DFT results

We ran r2SCAN meta-GGA on MnMo$_5$ [Cmmm, no. 65] and found that its electron occupation of the 4d subshell per molybdenum atom is 5.2, its occupied Mo 4d band centre relative to E$_F$ is -2.73 eV, its electron occupation of the 3d subshell per manganese atom is 5.6 and its occupied Mn 3d band centre relative to E$_F$ is -2.45 eV.

We ran r2SCAN+rVV10 on C$_2$H$_7$NO$_2$S [P2$_1$/c, no. 14] and found that its electron occupation of the 2p subshell per nitrogen atom is 4.1, its VBM-referenced center of mass of the occupied N 2p partial DOS is -4.21 eV, its electron occupation of the 3p subshell per sulfur atom is 1.5 and its VBM-referenced center of mass of the occupied S 3p partial DOS is -6.33 eV.

When CuO$_2$F [Pmn2$_1$, no. 31] is calculated with r2SCAN meta-GGA, the electron occupation of the 3d subshell per copper atom is 9.2, the VBM-referenced center of mass of the occupied Cu 3d partial DOS is -2.42 eV, the electron occupation of the 2p subshell per oxygen atom is 4.1, the VBM-referenced center of mass of the occupied O 2p partial DOS is -5.44 eV, the electron occupation of the 2p subshell per fluorine atom is 5.7 and the VBM-referenced center of mass of the occupied F 2p partial DOS is -4.75 eV.

We ran r2SCAN meta-GGA on AgPt$_3$Y$_4$ [Pm, no. 6] and found that its electron occupation of the 4d subshell per yttrium atom is 2.0, its occupied Y 4d band centre relative to E$_F$ is -2.49 eV, its electron occupation of the 5d subshell per platinum atom is 9.0, its occupied Pt 5d band centre relative to E$_F$ is -3.41 eV, its electron occupation of the 4d subshell per silver atom is 9.7 and its occupied Ag 4d band centre relative to E$_F$ is -5.64 eV.

When SrMgGa3 [I-4m2] is calculated with r2SCAN meta-GGA, the electron occupation of the 4s subshell per gallium atom is 1.2, the occupied Ga 4s band centre relative to E$_F$ is -6.61 eV, the electron occupation of the 4p subshell per gallium atom is 2.7 and the occupied Ga 4p band centre relative to E$_F$ is -2.69 eV.

We ran r2SCAN meta-GGA on Al$_4$RuLa [Pmma, no. 51] and found that its electron occupation of the 5d subshell per lanthanum atom is 2.3, its occupied La 5d band centre relative to E$_F$ is -2.20 eV, its electron occupation of the 4f subshell per lanthanum atom is 0.2, its occupied La 4f band centre relative to E$_F$ is -1.24 eV, its electron occupation of the 4d subshell per ruthenium atom is 7.7 and its occupied Ru 4d band centre relative to E$_F$ is -2.46 eV.

We ran r2SCAN+rVV10 on KCd4Sb3 [R-3m] and found that its electron occupation of the 5p subshell per antimony atom is 4.6 and its occupied Sb 5p band centre relative to E$_F$ is -2.43 eV.

When Th$_2$BO$_8$P [P2$_1$/c, no. 14] is calculated with r2SCAN meta-GGA, the electron occupation of the 6d subshell per thorium atom is 1.3, the VBM-referenced center of mass of the occupied Th 6d partial DOS is -3.42 eV, the electron occupation of the 5f subshell per thorium atom is 0.6, the VBM-referenced center of mass of the occupied Th 5f partial DOS is -2.13 eV, the electron occupation of the 2p subshell per boron atom is 0.9 and the VBM-referenced center of mass of the occupied B 2p partial DOS is -4.52 eV.

We ran r2SCAN meta-GGA on Al$_3$GaLa$_3$ [C2/m, no. 12] and found that its electron occupation of the 4p subshell per gallium atom is 2.2, its occupied Ga 4p band centre relative to E$_F$ is -2.52 eV, its electron occupation of the 3p subshell per aluminum atom is 2.1 and its occupied Al 3p band centre relative to E$_F$ is -1.80 eV.

When TiHfCAs [P-3m1, no. 164] is calculated with r2SCAN meta-GGA, the electron occupation of the 5d subshell per hafnium atom is 3.0, the electron occupation of the 3d subshell per titanium atom is 2.8, the occupied Ti 3d band centre relative to E$_F$ is -2.46 eV, the electron occupation of the 2p subshell per carbon atom is 3.4, the occupied C 2p band centre relative to E$_F$ is -3.33 eV and the electron occupation of the 4s subshell per arsenic atom is 1.5.

We ran r2SCAN meta-GGA on Ruddlesden–Popper Sr3Ti2O7 [I4/mmm] and found that its electron occupation of the 3d subshell per titanium atom is 2.0, its VBM-referenced center of mass of the occupied Ti 3d partial DOS is -3.18 eV, its electron occupation of the 2p subshell per oxygen atom is 5.1 and its VBM-referenced center of mass of the occupied O 2p partial DOS is -2.02 eV.

We ran r2SCAN meta-GGA on Rh$_2$Sr$_3$ [Cmmm, no. 65] and found that its electron occupation of the 4d subshell per rhodium atom is 8.7 and its occupied Rh 4d band centre relative to E$_F$ is -2.08 eV.

When Bi$_6$ZnBa$_2$ [C2/m, no. 12] is calculated with r2SCAN+rVV10, the electron occupation of the 5p subshell per barium atom is 6.0, the occupied Ba 5p band centre relative to E$_F$ is -13.94 eV, the electron occupation of the 3d subshell per zinc atom is 10, the occupied Zn 3d band centre relative to E$_F$ is -7.55 eV, the electron occupation of the 6s subshell per bismuth atom is 1.9 and the occupied Bi 6s band centre relative to E$_F$ is -10.82 eV.

We ran r2SCAN+rVV10 on C$_{12}$H$_{28}$O$_4$P$_2$PtS$_4$ [P-1, no. 2] and found that its electron occupation of the 3p subshell per phosphorus atom is 1.4, its VBM-referenced center of mass of the occupied P 3p partial DOS is -6.41 eV, its electron occupation of the 2p subshell per oxygen atom is 4.6, its VBM-referenced center of mass of the occupied O 2p partial DOS is -5.57 eV, its electron occupation of the 3p subshell per sulfur atom is 4.5 and its VBM-referenced center of mass of the occupied S 3p partial DOS is -2.93 eV.

When Bi$_2$Ti$_8$Te [C2/m, no. 12] is calculated with r2SCAN meta-GGA, the electron occupation of the 3d subshell per titanium atom is 3.0, the occupied Ti 3d band centre relative to E$_F$ is -1.41 eV, the electron occupation of the 6s subshell per bismuth atom is 1.6, the occupied Bi 6s band centre relative to E$_F$ is -12.08 eV, the electron occupation of the 6p subshell per bismuth atom is 3.7 and the occupied Bi 6p band centre relative to E$_F$ is -3.96 eV.

We ran r2SCAN+rVV10 on ordered TaTe$_{1.5}$Se$_{0.5}$ [P-6m2, no. 187] and found that its electron occupation of the 5d subshell per tantalum atom is 4.0, its occupied Ta 5d band centre relative to E$_F$ is -2.53 eV, its electron occupation of the 5s subshell per tellurium atom is 1.8, its occupied Te 5s band centre relative to E$_F$ is -11.16 eV, its electron occupation of the 5p subshell per tellurium atom is 4.2 and its occupied Te 5p band centre relative to E$_F$ is -2.84 eV.

When RhFe$_2$Li$_3$O$_6$ [C2/m, no. 12] is calculated with r2SCAN+U, the electron occupation of the 3d subshell per iron atom is 5.7, the VBM-referenced center of mass of the occupied Fe 3d partial DOS is -6.28 eV, the electron occupation of the 4d subshell per rhodium atom is 7.3, the VBM-referenced center of mass of the occupied Rh 4d partial DOS is -2.30 eV, the electron occupation of the 2p subshell per oxygen atom is 5.2 and the VBM-referenced center of mass of the occupied O 2p partial DOS is -3.63 eV.

We ran r2SCAN meta-GGA on triclinic F1 Ga1 O4 S1 [P-1] and found that its electron occupation of the 2p subshell per oxygen atom is 4.8, its VBM-referenced center of mass of the occupied O 2p partial DOS is -2.86 eV, its electron occupation of the 2p subshell per fluorine atom is 5.5 and its VBM-referenced center of mass of the occupied F 2p partial DOS is -3.21 eV.

We ran r2SCAN meta-GGA on Al$_{11}$Hf$_5$ [P4mm, no. 99] and found that its electron occupation of the 5d subshell per hafnium atom is 3.4, its occupied Hf 5d band centre relative to E$_F$ is -2.36 eV, its electron occupation of the 3p subshell per aluminum atom is 2.1 and its occupied Al 3p band centre relative to E$_F$ is -3.74 eV.

We ran r2SCAN meta-GGA on AlCuLaCa [F-43m, no. 216] and found that its electron occupation of the 3p subshell per aluminum atom is 2.6 and its occupied Al 3p band centre relative to E$_F$ is -1.20 eV.

When ordered Ba$_{0.5}$Sr$_{0.5}$Fe$_2$O$_4$ [P-31m, no. 162] is calculated with r2SCAN+U, the electron occupation of the 5p subshell per barium atom is 5.9, the VBM-referenced center of mass of the occupied Ba 5p partial DOS is -11.08 eV, the electron occupation of the 3d subshell per iron atom is 5.8, the VBM-referenced center of mass of the occupied Fe 3d partial DOS is -4.50 eV, the electron occupation of the 2p subshell per oxygen atom is 5.2 and the VBM-referenced center of mass of the occupied O 2p partial DOS is -2.06 eV.

When pyrochlore-type Zr$_2$La$_2$O$_7$ is calculated with r2SCAN meta-GGA, the electron occupation of the 2p subshell per oxygen atom is 4.9 and the VBM-referenced center of mass of the occupied O 2p partial DOS is -1.63 eV.

When AlPd$_2$Mg [Fm-3m, no. 225] is calculated with r2SCAN meta-GGA, the electron occupation of the 4d subshell per palladium atom is 9.5, the occupied Pd 4d band centre relative to E$_F$ is -3.65 eV, the electron occupation of the 3p subshell per aluminum atom is 2.5 and the occupied Al 3p band centre relative to E$_F$ is -3.50 eV.

We ran r2SCAN meta-GGA on Ga$_{11}$AgBa [C2/m, no. 12] and found that its electron occupation of the 4p subshell per gallium atom is 2.0 and its occupied Ga 4p band centre relative to E$_F$ is -3.99 eV.